Computed values

compound, symmetry, method, volume [Å³/atom]
PtRhRu2, P2/m, DFT-PBEsol, 14
Mg3Ru, P6_3/mmc, DFT (LDA), 17